Computed values

Compound & Space group & System & Method & Remark & Result \\
\hline
L12 Ni3Ge & Pm-3m & (111) surface & DFT (r2SCAN) & - & workfunction 4.91 eV \\
Y3NiHfN5 & R3m & - & DFT (r2SCAN) & the magnetic order is undecided & maximum on-site magnetic moment 1.22 μB; magnetization 0.16 T; ferromagnetic stabilization energy relative to the lowest competing magnetic order 0.0 meV per magnetic atom \\
Hf2GaSb3 & P-4m2 & - & DFT (r2SCAN) & - & formation energy from the elements -0.51 eV/atom \\
La2GeTe4 & P21/m & - & r2SCAN+rVV10 & - & theoretical density 6.17 g/cm^3; signed distance to the hull of all other phases (positive above) 116 meV per atom; cohesion energy 4.51 eV/atom; DOS at EF 0.23 per eV per atom \\
Y4CoSi2 & Pnma & - & DFT (r2SCAN) & - & formation energy from the elements -0.59 eV/atom \\
Fe2SnGe & P3m1 & - & PET-OMat, harmonic, on a structure that the potential relaxed and DFT didn't & - & MLIP-predicted lowest ω_opt(Γ) (< 0 if imaginary) 7 1/cm; ω_max(Γ) (MLIP, no LO-TO splitting) 333 1/cm; lowest phonon frequency at cell-doubling wavevectors from a machine-learning potential (negative if imaginary) 3 1/cm; imaginary soft-mode frequency from an ML potential (most negative value, 0 if none) 0 1/cm; highest phonon frequency from a machine-learned interatomic potential 333 1/cm; MLIP-predicted mean phonon wavenumber 171 1/cm \\
VCr3Al2 & P4mm & - & DFT (r2SCAN) & - & theoretical density 5.29 g/cm^3; signed distance to the hull of all other phases (positive above) 20 meV per atom; cohesion energy 3.89 eV/atom; DOS at EF 0.46 per eV per atom \\
Tc2ZnSi3 & Amm2 & - & DFT (r2SCAN) & - & calculated volume deformation potential aV of the bandgap 1.90 eV; hydrostatic pressure coefficient of Eg -8.7 meV per GPa; calculated hydrostatic deformation potential of the lowest direct gap (dE_g^dir/dlnV) 0.22 eV \\
Fe9P & P63/mmc & - & DFT (r2SCAN) & - & volume per atom 11.7 Å3/atom \\
Ti4CN2 & Pnma & spin-restricted & r2SCAN+rVV10 & - & theoretical density 5.06 g/cm^3; cohesion energy 6.84 eV/atom; DOS at EF 0.37 per eV per atom \\
PtRh2Se5 & P-1 & - & r2SCAN+rVV10 & - & formation energy from the elements -0.46 eV/atom \\
Ag2AlBO4 & P21/c & - & DFT (r2SCAN) & - & calculated smallest direct band-gap energy Eg,dir 1.90 eV \\
SrVO3F & Pm & - & DFT (r2SCAN) & - & calculated band gap 3.14 eV \\
MgVBe2 & Pmm2 & - & DFT (r2SCAN) & - & volume per atom 13.2 Å3/atom \\
Rb7TlGe7SiTe12 & R3 & - & r2SCAN+rVV10 & - & theoretical density 4.70 g/cm^3; signed distance to the hull of all other phases (positive above) 128 meV per atom; cohesion energy 3.03 eV/atom \\
CoNi2Cu2 & R-3m & - & DFT (r2SCAN) & - & bulk modulus K 197 GPa \\
Ba3Zn3Bi4 & Pnna & - & DFT (r2SCAN) & - & theoretical density 7.03 g/cm^3; signed distance to the hull of all other phases (positive above) 71 meV per atom; cohesion energy 2.62 eV/atom \\
Mn4CN & I-4m2 & - & r2SCAN+rVV10 & - & maximum on-site magnetic moment 3.13 μB; magnetization 0.03 T; spin polarization ratio at the Fermi energy (absolute value) 1 %; ferromagnetic stabilization energy relative to the lowest competing magnetic order -103 meV per magnetic atom \\
Pt2TiSiS6 & Cmcm & - & r2SCAN+rVV10 & - & formation energy from the elements -0.75 eV/atom \\
MnCo3B4 & Pm & - & DFT (r2SCAN) & - & formation energy from the elements -0.28 eV/atom \\
Cs2MgTe2 & P-4m2 & (001) facet & r2SCAN+rVV10 & - & ionization potential (IP) 2.27 eV \\
Sr2YF7 & P1 & - & DFT (r2SCAN) & - & theoretical density 4.70 g/cm^3; signed distance to the hull of all other phases (positive above) 1 meV per atom; cohesion energy 5.74 eV/atom \\
CoPt2IrTe6 & P2/m & - & r2SCAN+rVV10 & - & maximum on-site magnetic moment 2.06 μB; magnetization 0.07 T; spin polarization ratio at the Fermi energy (absolute value) 14 % \\
ordered Sc2.5In0.5N2 & P63/mmc & spin-restricted & DFT (r2SCAN) & - & volume per atom 13.6 Å3/atom \\